When the loss of one H atom from surface-bound Ru(CH3CH(CH2)CH3)Cl3 yielding Ru(CH3C(CH2)CH3)Cl3 and H adsorbates on aluminum-terminated RuAl(100) is calculated with r²SCAN+rVV10//rev-vdW-DF2 (remark: this method puts whole depositions too far uphill), the reaction energy at infinite separation of the adsorbed species is 0.29 eV.

When an isolated neutral H–V atom pair (lowest electronic state found, relative to the separate atoms) is calculated with scalar-relativistic LDA (remark: not checked against measurements), the pair interaction energy at an interatomic distance of 0.6 Å is 36.82 eV, the pair interaction energy at an interatomic distance of 0.7 Å is 21.29 eV, the pair interaction energy at an interatomic distance of 0.8 Å is 12.30 eV, the pair interaction energy at an interatomic distance of 0.9 Å is 6.729 eV, the pair interaction energy at an interatomic distance of 1 Å is 3.115 eV and the pair interaction energy at an interatomic distance of 1.1 Å is 0.730 eV.

We ran ωB97M-V//ωB97X-D3(BJ) on the dissociative attachment process e + CCl4 → Cl⁻ + CCl3 in the gas phase (remark: not checked against measurements) and found that its 0 K thermochemical limit for the reaction is -0.66 eV.

When an unsupported (001) nanosheet comprising 6 cationic layers of t-ZrO2 (P42/nmc) (indexed on a 3.6 × 3.6 × 5.2 Å cell, with 1 HF taken up on each face per 26 Å² cell) is calculated with r²SCAN+rVV10 (remark: not checked against measurements; the film left that phase as it relaxed, and what it became depends on the search), the excess stress per surface in the direction of the 5.08 Å cell edge (positive values tensile) is 1.12 N/m, the surface excess stress per side of the slab, at right angles to the 5.08 Å cell axis (negative if compressive) is 0.22 N/m and the absolute off-diagonal in-plane component of the excess stress tensor per face, with one axis along the 5.08 Å cell edge is 1.93 N/m.

When TaN in P-6m2, no. 187 (WC-type structure, in uniaxial strain normal to (10-10), lateral lattice held) is calculated with DFT (PBEsol) (remark: not checked against measurements), the uniaxial-strain ideal strength σ_ideal at the first Cauchy stress maximum is 65.2 GPa and the engineering strain at the peak of the tensile stress–strain curve is 18 %.

We ran CCSD(T)//PBE0-D3(BJ) on the gas-phase reaction Mo(MeCp)(CO)2(NO) → Mo(CO)2(NO) + MeCp (remark: not checked against measurements; a large T1 diagnostic; the program warned about an electronic state) and found that its bond dissociation enthalpy at 298 K is 536.1 kJ mol⁻¹.

We ran ωB97M-V//ωB97X-D3(BJ) on the gas-phase dissociative ionization e⁻ + GeEt2Cl2 → GeEtCl2⁺ + C2H5 + 2 e⁻ (remark: not checked against measurements) and found that its 0 K thermochemical limit for the reaction is 10.73 eV.

When an O atom (bonded to 2 In and 1 Ga; 3.55 Å from the defect) at an O vacancy holding one H (charge -1; as H on metal; the missing O was bonded to 2 In and 2 Zn; nearest metals Ga at 1.6 Å, In at 1.6 Å, Zn at 2.1 Å, Ga at 3.2 Å and Zn at 3.4 Å) in In-Ga-Zn oxide (amorphous, 3:1:1 metal atomic ratio) is calculated with DFT (r2SCAN) (remark: such values missed their lab check; a learned potential made the glass; it may ionize in a larger cell; metals trap two of the electrons, and in HSE06 such forms are almost never as stable as charge +1), the C_Q(¹⁷O) is 5.34 MHz and the quadrupolar asymmetry parameter η_Q is 0.71.

We ran DD-PBE0 on HSE06 geometries on a pair made of a germanium-on-silicon substitution and the carbon vacancy (Ge_Si–V_C) in 4H-SiC (4H polytype, charge -1, spin 1/2, on the hexagonal site of C and the hexagonal site of Si, about C1 symmetry, nucleus: Si with 3 C at 1.88 to 1.91 Å, with the most spin) (remark: the isotropic part lacks core polarization) and found that its ²⁹Si a_iso is -419 MHz and its A_dip(²⁹Si) (A∥ = A_iso + 2A_dip) is -44.0 MHz.

We ran PBE0-D3(BJ)//ωB97X-D3(BJ) on the SiH2Br⁻ + Br dissociation channel of electron attachment to an isolated SiH2Br2 molecule (remark: not checked against measurements) and found that its 0 K thermochemical limit for the reaction is 1.97 eV.

We ran RPBE on the Σ5 (001) twist grain boundary in fluorite CoSi2 (remark: not checked against measurements; may include another fault beside the boundary; a lower structure may exist) and found that its GB energy is 1.072 J/m2.

When a dangling bond of N3≡Ga• type near the SiO2 interface with both polar faces of GaN (0.7 Å into the GaN from interface 1, the Ga face, (0001), of GaN against SiO2, total charge 0, reaction: Ga• + H2O → Ga-OH + H) is calculated with DFT (r2SCAN) (remark: one path at one site in one model; the released atom ends up bonded, not free; may include a change elsewhere in the stack; only H's modes are counted; not checked against measurements), the change in forward barrier height due to zero-point energy, for hydrogen is -0.252 eV, the zero-point correction to the forward migration or reaction barrier for ²H is -0.179 eV, the zero-point vibrational energy correction to the reverse activation barrier, ordinary hydrogen (¹H) is -0.129 eV, the ZPE(transition state) − ZPE(final state) for deuterium is -0.091 eV, the zero-point energy correction to the reaction energy, with hydrogen is -0.124 eV and the ZPE(final state) − ZPE(initial state), D isotope is -0.087 eV.

We ran r²SCAN + SOC + Boltzmann transport with a constant relaxation time on LuTl3 in Pm-3m, no. 221 (r2SCAN structure) (remark: the same calculation in r2SCAN missed its lab check on Hall coefficients for a constant mean free path) and found that its ordinary Hall coefficient R_0 in the weak-field limit at 295 K (negative for electron-like carriers) is -3.43 ×10⁻¹⁰ m³/C.

We ran DFT (r2SCAN) on magnesium at the sigma-3 (110) CSL twist boundary of body-centred cubic Mo (substituting on the most open Mo site, one solute atom per 0.84 nm²) (remark: this method missed its lab check) and found that its E_seg relative to a substitutional site in bulk Mo (negative if bound) is 0.15 eV.

We ran B2GP-PLYP-D3(BJ)//ωB97X-D3(BJ) on the gas-phase ion-pair formation e⁻ + PO(OMe)2 → PO(OMe)⁻ + OCH3⁺ (rearranged) + e⁻ (remark: not checked against measurements) and found that its 0 K thermochemical limit for the reaction is 8.81 eV.

We ran HSE06 on r²SCAN+rVV10 geometries on ZrO2 with the monoclinic P21/c structure and dual cation substitution by Y (3.12%) and Ta (3.12%) (stress-free, one quasi-random Zr30YTaO64 cell) (remark: not checked against measurements) and found that its calculated band-gap energy (counting any defect levels) is 5.1 eV.

When an S atom (in OS; bonded to O, and to 2 Ru of the surface) of reacted SOCl2 (split into OS (on Ru) and 2 × Cl (on Ru)) on adsorbate-free Ru(0001) (coverage 0.99 per nm²) is calculated with RPBE ΔSCF on r²SCAN+rVV10 geometries (remark: other products may be lower), the Fermi-referenced S 2p3/2 XPS binding energy calibrated to a single measured peak is 162.84 eV.

When the reaction [C5H4N]* + Ru(tmm)(CO)3 → [C5H4N]Ru(tmm)(CO)2* + CO (Ru(tmm)(CO)3 = tricarbonyl(trimethylenemethane)ruthenium) at a full inhibitor layer of pyridine (bound by pyridine → C5H4N* + ½ H2; 4.5 per nm²) on TiN(100) (clean surface) (1.78 nm² cell, gas at 10 Pa) is calculated with transition-state theory on rev-vdW-DF2//r²SCAN+rVV10 (remark: not checked against measurements; from a constrained structure, not a true saddle; its electronic state is in doubt; with estimated vibrations), the base-10 logarithm of the unimolecular rate constant from the adsorbed state in s⁻¹ at 250 °C is -53.9.

When an O atom (neighbours Ga at 1.85 Å (which has 4 O), Zn at 1.91 Å (3 O), Ga at 1.92 Å (3 O); 3.1 Å from the defect) at an O vacancy (charge +1; the missing O was bonded to 1 Ga and 2 Zn; nearest metals Ga at 1.8 Å, Zn at 2.6 Å, Zn at 2.8 Å, In at 3.0 Å and Ga at 3.7 Å) in reduced-density amorphous InGaZnO4 (ρ = 4.75 g cm⁻³) is calculated with LAK on r²SCAN geometries (remark: a learned potential made the glass; this form is never the stable one in HSE06), the spin-up minus spin-down s-electron count in the atomic PAW sphere is 0.011 electrons and the n_p↑ − n_p↓ within the atomic PAW sphere is 0.070 electrons.

When interstitial O in an Mo(110)-electroded amorphous SiO2 stack with an areal O excess of 1.8 nm⁻² (7.6 Å from the electrode's outer plane at interface 1, in the amorphous SiO2, 8.9×10¹³ per cm²) is calculated with DFT (r2SCAN) (remark: one site in one model; the defect moves or rebonds away from this site; includes another atom's leaving its site), the charge state adopted at the electrode's Fermi energy is -2 e, the Bader charge transfer from defect to electrode, in electrons gained by the electrode is -0.95, the net atomic charge of O from Bader analysis is -1.69 e and the nearest-neighbor distance of the O atom, to Si is 1.58 Å.

We ran rev-vdW-DF2 on CH2CH2OH adsorbed on the Ir(111) surface (remark: this method missed its lab check) and found that its formation energy E_f with respect to gaseous CH4, H2O and H2 is 1.15 eV.

When an O atom (in CH3O; bonded to C, and to Si of the surface; accepting an H bond from O) of reacted Hf(OMe)4 (split into C3H9HfO3 (on O and Si) and CH3O (on Si)) on SiO2 (amorphous, dried, strained and exposed Si, free OH: 1.4/nm²) (coverage 0.69 per nm²) is calculated with HSE06 ΔSCF on r²SCAN+rVV10 geometries (remark: not checked against measurements; one small patch, and a learned potential made the glass; the surface is metastable, as it has a lower form; other products may be lower), the O 1s binding energy shift relative to O bonded to C and Hf in gas-phase Hf(OMe)4 is 1.12 eV.

We ran RPBE//r²SCAN+rVV10 on the reaction HBr(g) → HBr(surface, split or whole) on HBr/a-HfO2 (coverage 10.0 nm⁻², clean starting surface) (1.20 nm² cell) (remark: not checked against measurements; a rebuilt layer, which a real surface needn't reach; one patch of a glass that a learned potential made) and found that its mean ΔE_rxn from zero up to this coverage is -0.51 eV and its interval-averaged reaction energy (coverage from 7.5/nm² to the current coverage) is -0.09 eV.

We ran ωB97M-V//ωB97X-D3(BJ) on anion dissociation (SiHFI⁻ → SiFI + H⁻, gas phase) (remark: not checked against measurements) and found that its reaction energy for dissociation at 0 K is 3.51 eV.